* FeCo3S8 in R-3, Se substituting for S (next to 3 Co and 1 S), 1 in 16: GGA-PBEsol mean density of states in a window of roughly ±0.4 eV centred on E_F 0.425 states/eV per atom, spin polarization near the Fermi level 61.11 %, net spin magnetic moment per cell 5.906 Bohr magnetons, maximum site-projected spin moment 0.901 Bohr magnetons